Computed values

HSE06+D3(BJ) gives a sheet of Bi₂Te₃ (R3̄m, rhombohedral) (3-layer) an electron affinity χ of 4.39 eV. Experimentally, Bi2Te3 (R-3m) has an electron affinity of 5.2 eV.

DFT (LDA) predicts that the (0001) surface of beta-Si3N4 (P63/m) (4.4 Å film) has an electron affinity χ of 4.78 eV. Experimentally, Si3N4 (amorphous) has an electron affinity of 2.1 eV.

HSE06@PBE gives the (010) surface of HfZrO4 (P21/c) (9.7 Å film) an electron affinity χ of 2.82 eV.

DFT (LDA) predicts that a sheet of Re₃Se₄Cl (P1̄, triclinic) (layer number N = 1) has an electron affinity χ of 5.30 eV.

HSE06@PBE gives a sheet of W2MoS6 (Cm) (2 layers) (remark: doubtful) an electron affinity χ of 3.61 eV.

r2SCAN+D3(BJ) predicts that a sheet of AlCl₃ (C2/m, monoclinic) (2-layer) has an electron affinity χ of 2.12 eV.

hybrid DFT (HSE06) predicts that ordered Zr₀.₅Ti₀.₅O₂ (100) (Pmn2₁, orthorhombic) (film thickness 3.9 Å) has an electron affinity χ of 2.75 eV.

DFT (r2SCAN) gives a sheet of Mg₂Sb₂Se₃S₃ (remark: doubtful) an electron affinity χ of 4.87 eV.

DFT-PBEsol predicts that β-Cu₂HgI₄ (101) (film thickness 16.2 Å) has an electron affinity χ of 4.30 eV.

PBE+D3 predicts that a sheet of ordered GaSe₀.₈₇₅S₀.₁₂₅ has an electron affinity χ of 3.55 eV.

DFT (r2SCAN) gives alpha-NaAlO₂ (112̄0) (R3̄m, rhombohedral) (film thickness 7.2 Å) an electron affinity χ of 1.56 eV.

DFT-PBEsol gives InCu₃O₂ (0001) (R3̄m, rhombohedral) (film thickness 13.0 Å) an electron affinity χ of 4.06 eV.

DFT (LDA) predicts that zinc blende Si₀.₅Ge₀.₅ (110) (7.9 Å film with H-terminated surfaces) has an electron affinity χ of 3.16 eV.

hybrid DFT (HSE06) gives Zn₂SO (110) (P4/mmm, tetragonal) (film thickness 9.5 Å) an electron affinity χ of 4.29 eV.

SCAN gives CaCd₂C₃N₆ (010) (C2/m, monoclinic) (film thickness 10.7 Å) an electron affinity χ of 2.67 eV.

revPBE predicts that GaAl₂As₃ (100) (I4̄m2, tetragonal) (film thickness 4.1 Å) has an electron affinity χ of 3.38 eV.

HSE06@PBE gives a sheet of Bi2Sb2Se3Te3 (Cm) (1 layer) (remark: doubtful) an electron affinity χ of 4.50 eV.

DFT-PBEsol predicts that a sheet of SnGeHf₂O₆ (remark: doubtful) has an electron affinity χ of 2.76 eV.

DFT (LDA) predicts that ordered Sn₀.₅Ge₀.₅O₂ (010) (Cmmm, orthorhombic) (film thickness 6.6 Å) has an electron affinity χ of 6.72 eV.

DFT (LDA) gives ordered Mg₀.₅Cd₀.₅S (112̄0) (P3m1, trigonal) (film thickness 4.1 Å) an electron affinity χ of 3.79 eV.

PBEsol+D3 predicts that a sheet of AlOCl (Pmmn) (1 layer) has an electron affinity χ of 1.75 eV.

PBE+D4 predicts that ordered Ga₀.₈Al₀.₂As (100) (I4̄, tetragonal) (film thickness 9.0 Å) has an electron affinity χ of 4.05 eV.

DFT-PBE gives ordered Ga₀.₅Al₀.₅N (112̄0) (P3m1, trigonal) (film thickness 4.7 Å) an electron affinity χ of 3.80 eV.

HSEsol predicts that TlIn₂P₃ (112̄0) (P3m1, trigonal) (film thickness 6.3 Å) has an electron affinity χ of 4.39 eV.

DFT (r2SCAN) gives the (11-20) surface of wurtzite BP (P63mc) (7.9 Å film) an electron affinity χ of 4.54 eV.

DFT-PBEsol predicts that alpha-PbO2-type SnO₂ (001) (Pbcn, orthorhombic) (film thickness 10.5 Å) has an electron affinity χ of 6.67 eV. In experiments on SnO2 (P42/mnm), the electron affinity is 4.8 eV.

rev-vdW-DF2 gives a sheet of GeSb₂Se₂Te₂ (R3m, rhombohedral) (2-layer) (remark: doubtful) an electron affinity χ of 5.21 eV.

DFT-PBEsol gives the (110) surface of InAlN2 (I-42d) (8.3 Å film) an electron affinity χ of 4.39 eV.

DFT (r2SCAN) gives IrSbTe (100) (Pca2₁, orthorhombic) (film thickness 6.4 Å) an electron affinity χ of 4.44 eV.

DFT-PBEsol predicts that GaP (110) (film thickness 3.8 Å) has an electron affinity χ of 3.81 eV. When it is measured, the electron affinity is 3.45 eV (single crystal, (110) face, cleaved surface, approximate preliminary value, photoemission).

RPBE gives the (100) surface of SnGeSi (Ima2) (6.2 Å film, hydrogen-capped) an electron affinity χ of 3.29 eV.

HSE06@PBE predicts that a sheet of ordered WTe₀.₂₅Se₁.₇₅ (remark: doubtful) has an electron affinity χ of 2.98 eV.